Computed values

| Formula | Symmetry | Theory | Enthalpy of formation [eV atom⁻¹] | expt. |
|---|---|---|---|---|
| hexagonal BaCu2 | P6/mmm, no. 191 | r2SCAN meta-GGA | 0.0 | - |
| α-UO3 | P-3m1, no. 164 | HSE06 hybrid DFT | -3.1 | UO3 (α): formation enthalpy -291.4 kcal/mol, or -3.159 eV/atom |
| monoclinic Li3BaMg | C2, no. 5 | r2SCAN meta-GGA | 0.0 | - |
| trigonal RbGd3O4F2 | P-3m1, no. 164 | r²SCAN+rVV10 | -3.6 | - |
| cubic CaGd2O4 | Fd-3m, no. 227 | r2SCAN meta-GGA | -3.5 | - |
| AgCuSe | Cmcm | r2SCAN meta-GGA | -0.1 | - |
| rhombohedral KPt2Ga3 | R-3m, no. 166 | HSE06+D3 | -0.4 | - |
| Fe2MoO4 | Imma | r²SCAN+U | -1.7 | - |